DFT results

initially bare GaAs(110), after adsorbing 8.9 HF per nm², reaction HF(g) → HF(surface, split or whole), 1.35 nm² cell
functional: r²SCAN+rVV10
remark: this method missed its lab check on metals
avg. reaction energy, zero to current coverage: -0.83 eV
average ΔE of reaction over the coverage range from 6.7 per nm² to the present coverage: -0.57 eV

initially bare amorphous InGaZnO4, after replacing 7.7 O per nm² by 2 F each, reaction O(surface) + F2(g) → 2 F(surface) + 1/2 O2(g), 1.16 nm² cell
functional: HSE06//r²SCAN+rVV10
remark: not checked against measurements; a rebuilt layer, which a real surface needn't reach; one patch of a glass that a learned potential made
avg. reaction energy, zero to current coverage: -4.70 eV

Ru(0001) surface carrying 1.3 adsorbed oxygen atoms per nm², with no termination before adsorption, reaction 1/2 O2(g) → O(surface), 0.76 nm² surface cell
functional: rev-vdW-DF2//r²SCAN+rVV10
remark: r2SCAN+rVV10 missed its lab check
avg. reaction energy, zero to current coverage: -3.12 eV

fluorinated wurtzite-type ZnO(0001) terminated by 5.6 bridge-bonded F per nm², following 1:2 O-to-F exchange of 5.5 O per nm², reaction O(surface) + F2(g) → 2 F(surface) + 1/2 O2(g), 1.08 nm² surface cell
functional: r²SCAN+rVV10
remark: not checked against measurements; the polar slab has an unscreened field
avg. reaction energy, zero to current coverage: -4.93 eV